Formula	Symmetry	System	Theory	Remark	Defect formation energy [eV]
TaMoS2Se2	P3m1	Mo(i)⁰, 36-atom cell, from the pure elements	HSE06	doubtful: it includes the strain energy of another functional's geometry	2.85
BeCdSe2	I-42d	neutral Cd vacancy, 32-atom cell, from the pure elements	MACE-MPA-0 (machine-learned potential)	-	1.76
ordered PtS0.5Te1.5	-	V(S)⁰ in a sheet, 36-atom cell, from the pure elements	MACE-MPA-0 (machine-learned potential)	-	1.29
Zr2CrIr2CuAl2	P-4m2	V(Ir)⁰ (site 2 of 2), 32-atom cell, from the pure elements	GGA-PBEsol	-	2.56
Zr3Ni4Sb2As2	Fmm2	V(Sb)⁰, 33-atom cell, from the pure elements	r²SCAN	-	4.41
ordered Hf0.2Zr0.8C	C2/m	V(C)⁰ (site 3 of 3), 30-atom cell, from the pure elements	r²SCAN+SOC	doubtful: it includes the strain energy of another functional's geometry	1.17
Ba4AgGe	C2/c	V(Ba)⁰ (site 1 of 2), 24-atom cell, from the pure elements	HSE06	doubtful: it includes the strain energy of another functional's geometry	0.20
La3Ni8Au	Cm	V(La)⁰ (next to 4 La and 12 Ni), 36-atom cell, from the pure elements	HSE06	doubtful: it includes the strain energy of another functional's geometry	1.39
IrB	P63/mmc	V(Ir)⁰, 32-atom cell, Ir-rich	GGA-PBEsol	-	2.18
ordered HfSe1.5Te0.5	P2/m	Li(i)⁰, 24-atom cell, from the pure elements	r²SCAN+D3(BJ)+SOC	doubtful: it includes the strain energy of another functional's geometry	-1.54
Pt3SeTe5	P31m	V(Te)⁰ (site 2 of 2), 27-atom cell, from the pure elements	GGA-PBEsol	-	2.01
ZrTi4VN6	P1	v(Ti)⁰ (site 3 of 4), 36-atom cell, from the pure elements	r²SCAN	-	2.92
Sr2Mg3GaSn4	P-4m2	V(Sn)⁰ (site 3 of 3), 30-atom cell, from the pure elements	HSE06	doubtful: it includes the strain energy of another functional's geometry	1.39
RhPtPd6	P4/mmm	neutral Pd vacancy (next to 8 Pd and 4 Pt), 32-atom cell, from the pure elements	r²SCAN	-	1.30
ScSeCl	-	V(Sc)⁰ in a sheet, 36-atom cell, from the pure elements	LDA	doubtful: it includes the strain energy of another functional's geometry	7.64
Mo7Ag	P4/mmm	V(Mo)⁰ (site 1 of 3), 32-atom cell, Mo-rich	HSE06	doubtful: it includes the strain energy of another functional's geometry	2.25
BaAgBi	P-6m2	V(Bi)⁰, 24-atom cell, from the pure elements	r²SCAN	-	2.86
RbAgI2	I-4m2	V(Ag)⁰, 36-atom cell, from the pure elements	HSE06	doubtful: it includes the strain energy of another functional's geometry	1.82
Ni5AuSn2	Ama2	Sn(Au)⁰, 48-atom cell, from the pure elements	vdW-DF2	doubtful: it includes the strain energy of another functional's geometry	1.26
Sc2AgGa	P4/mmm	Ag(Ga)⁰, 32-atom cell, from the pure elements	vdW-DF2	doubtful: it includes the strain energy of another functional's geometry	0.59
Zr2PdZn2	P4/mbm	H(i)⁰, 30-atom cell, from the pure elements	WC	doubtful: it includes the strain energy of another functional's geometry	-0.84
SrCa8Pd6	R-3	V(Pd)⁰, 30-atom cell, from the pure elements	HSE06	doubtful: it includes the strain energy of another functional's geometry	1.82
CsMg3CdAs3	Pmm2	V(Cd)⁰, 32-atom cell, from the pure elements	PBEsol+D3	doubtful: it includes the strain energy of another functional's geometry	2.27
CrIr2	P-62m	V(Ir)⁰ (12-fold site), 27-atom cell, Cr-rich	optB86b-vdW	doubtful: it includes the strain energy of another functional's geometry	2.03